DFT results

Formula & Space group & Case & Functional & Net magnetic moment [μB per atom] \\
\hline
Co13Ir3 & Cmm2, No. 35 & - & BEEF-vdW & 1.32 \\
As2CrPd3 & Ibam, No. 72 & - & HSE06 & 0.43 \\
Co4N & Pm-3m, No. 221 & under 16 GPa & LDA & 1.16 \\
Co2GaIr2Mn2Si & P-4m2, No. 115 & - & LDA & 1.13 \\